Computed values

Task: estimate the r²SCAN+rVV10 result for Eu11Zn6As12 (space group C2/m).
Answer: formation energy per atom -1.2 eV atom⁻¹

Q: What does r2SCAN meta-GGA give for (H3O)2KAlF6 (space group Pa-3)?
A: The formation energy per atom is -2.2 eV atom⁻¹.

Task: estimate the r2SCAN meta-GGA result for CsKTeF6 (space group P3).
Answer: formation energy per atom -2.6 eV atom⁻¹

Q: What does r2SCAN meta-GGA give for NbV2Rh3 intermetallic (space group P4/mmm)?
A: The formation energy per atom is -0.4 eV atom⁻¹.

Task: estimate the r²SCAN+rVV10 result for CsKSnTe2Se (space group P-1).
Answer: formation energy per atom -0.9 eV atom⁻¹

Q: What does r2SCAN meta-GGA give for TiTa3Se6 (space group P6322)?
A: The formation energy per atom is -1.1 eV atom⁻¹.

Task: estimate the r2SCAN meta-GGA result for ScMg2Zn3 intermetallic (space group P-3m1).
Answer: formation energy per atom -0.2 eV atom⁻¹

Q: What does r2SCAN meta-GGA give for Y2InGa2 intermetallic (space group P4/mbm)?
A: The formation energy per atom is -0.8 eV atom⁻¹.

Q: What does r²SCAN+rVV10 give for ScI2Cl (space group C2/m)?
A: The formation energy per atom is -1.8 eV atom⁻¹.

Q: What does r²SCAN+rVV10 give for the lanthanum tin selenide La4SnSe3 (space group I4/mmm)?
A: The formation energy per atom is -2.0 eV atom⁻¹.

Q: What does r2SCAN meta-GGA give for the lanthanum yttrium sulfide LaYS3 (space group Pnma)?
A: The formation energy per atom is -2.5 eV atom⁻¹.

Task: estimate the r²SCAN+U result for the iron tantalum oxide FeTaO4 (space group Cmmm).
Answer: formation energy per atom -2.6 eV atom⁻¹

Task: estimate the r2SCAN meta-GGA result for Pd2Au5Al (space group Pbam).
Answer: formation energy per atom -0.3 eV atom⁻¹

Q: What does r2SCAN meta-GGA give for Ca2PdPt4Sn3 intermetallic (space group P-4m2)?
A: The formation energy per atom is -0.8 eV atom⁻¹.

Task: estimate the r²SCAN+U result for the barium copper plutonium oxide Ba3Cu2PuO9 (space group C2/m).
Answer: formation energy per atom -2.3 eV atom⁻¹

Task: estimate the r²SCAN+rVV10 result for NpI2Cl5 (space group P-1).
Answer: formation energy per atom -1.4 eV atom⁻¹